crystal  symmetry  case  method  remark  highest-frequency Γ mode without LO–TO splitting [cm⁻¹]
TaSiC2  P-4m2, #115  -  PET-OMat-S (machine-learned potential)  without LO-TO splitting  711
YSeH  P-6m2, #187  +2.4% strain applied along the [11-20] axis  LDA  without LO-TO splitting  1132
Pb4SSeTe2  C2/m, #12  -  PET-OMat-S (machine-learned potential)  without LO-TO splitting  150
Mg2LaSbO6  R-3, #148  -  PBEsol  without LO-TO splitting  693
GaBCO  -  freestanding sheet, in the AlBCO lattice  SevenNet-l3i5 (machine-learned potential)  without LO-TO splitting  1059
AgAu2  Immm, #71  (001) plane strained biaxially by -3%  LDA  without LO-TO splitting  170
BaMgPCl  P4/nmm, #129  -  MACE-MPA-0 (machine-learned potential)  without LO-TO splitting  337
AlN  -  sheet, +1.6% biaxial strain in its plane  rev-vdW-DF2  without LO-TO splitting  802
ordered Ge1.5Si1.5N4  P-6, #174  -  r²SCAN  without LO-TO splitting  1003
Hf3WSi2  C2, #5  -  PET-MAD-S 1.6 (machine-learned potential)  without LO-TO splitting  405
ordered Sn0.5Ge0.5O2  Cmmm, #65  -  MACE-MPA-0 (machine-learned potential)  without LO-TO splitting  733
TiAs (titanium arsenide)  Fm-3m, #225  (001) plane strained biaxially by -3%  PBE  without LO-TO splitting  314